DFT results

compound; space group; system; theory; remark; spin-up minus spin-down electron count in the atom's Voronoi cell [electrons]; integrated s spin density inside the atomic PAW sphere [electrons]; spin-up minus spin-down p occupation in the atom's PAW sphere [electrons]
diamond cubic Si; Fd3̄m, no. 227; Al–vacancy pair, charge 0, spin 1/2, about C2h symmetry, nucleus: Si with 3 Si at 2.35 to 2.40 Å and 1 Al at 2.78 Å, 3.69 Å from the atom with the most spin, mean of 4 alike; hybrid DFT (HSE06); sensitive to the k-mesh; 0.055; 0.005; 0.020